DFT results

## the gas-phase reaction RhCp(CO)(PEt3) → RhCp(CO) + PEt3
r²SCAN-D4//PBE0-D3(BJ) results
remark: not checked against measurements; the program warned about an electronic state; a ground state's spin is unsure
ΔH_diss(298 K) of the bond: 270.5 kJ mol⁻¹

## gas-phase reaction In(allyl)Cl2 → InCl2 + allyl
r²SCAN-D4//PBE0-D3(BJ) results
remark: not checked against measurements
ΔH_diss(298 K) of the bond: 164.1 kJ mol⁻¹